Simulation summary

Within DFT-PBEsol, CrTiCN (space group Cm, no. 8) is found to have a lattice constant a of 5.061 Å, a lattice constant b of 2.991 Å, a lattice constant c of 5.043 Å, a density of 5.828 g/cm³, a mean distance to the nearest neighbour of 2.052 Å and a β of the conventional cell of 110.0 °.